Simulation summary

crystal & case & theory & result \\
\hline
prereaction complex for the ligand exchange AlHF2(g) + BH3(g) → AlH2F(g) + BH2F(g) & total electron spin 0 & ωB97X-D3(BJ) & d(Al–F) for the bond broken by the reaction 1.64 Å; Mayer bond order for the aluminum–fluorine bond that undergoes cleavage in the reaction 1.14; d(B–H) for the bond broken by the reaction 1.29 Å; Mayer bond order for the boron–hydrogen bond that undergoes cleavage in the reaction 0.51; Al–H separation for the bond created by the reaction 1.73 Å; Mayer bond order of the Al–H bond formed in the reaction 0.45 \\
the reactant complex of the gas-phase ligand exchange AlHF2 + AlH3 → AlH2F + AlH2F & singlet & ωB97X-D3(BJ) & Al–F separation for the bond created by the reaction 3.65 Å; Mayer bond order of the Al–F bond formed in the reaction 0.00 \\